{"compound": "reaction VCl4(g) + Si2H6(g) → V(SiH3)Cl3(g) + SiH3Cl(g)", "method": "r2SCAN-D4//ωB97X-D3(BJ)", "remark": "not checked against measurements", "enthalpy change from reactants to products at 298 K [kJ/mol]": 39.9}